DFT results

With r2SCAN+rVV10, we obtain for calcium- and germanium-codoped wurtzite GaN, with 12.5% and 12.5% of cation sites occupied, respectively (zero pressure, one Ga36Ca6Ge6N48 SQS) an average Born effective charge of Ga perpendicular to the c axis of 2.68 e, a mean Z*zz of Ga (z ∥ c) of 2.78 e, an average Born effective charge of Ge perpendicular to the c axis of 3.13 e, a mean Z*zz of Ge (z ∥ c) of 3.17 e, an average Born effective charge of Ca perpendicular to the c axis of 2.16 e and a mean Z*zz of Ca (z ∥ c) of 2.21 e.

Calculations on beryllium- and germanium-codoped wurtzite GaN, with 16.7% and 16.7% of cation sites occupied, respectively (zero pressure, one Ga32Be8Ge8N48 SQS) with r2SCAN+rVV10 yield an average Born effective charge of Ga perpendicular to the c axis of 2.63 e, a mean Z*zz of Ga (z ∥ c) of 2.76 e, an average Born effective charge of Be perpendicular to the c axis of 1.85 e, a mean Z*zz of Be (z ∥ c) of 1.92 e, an average Born effective charge of Ge perpendicular to the c axis of 3.08 e and a mean Z*zz of Ge (z ∥ c) of 3.28 e.